Simulation summary

r²SCAN run on rhombohedral HgZn3S4 (R3m), neutral vacancy on the Hg sublattice (site 2 of 2), 48-site supercell finished: mean outward relaxation of the nearest neighbours around the defect = -0.268 Å, max. displacement of host atoms = 0.295 Å
r²SCAN run on trigonal MgYAlGe2 (P3m1), (11-20) facet, thickness t = 8.5 Å finished: surface energy γ = 1.08 J/m^2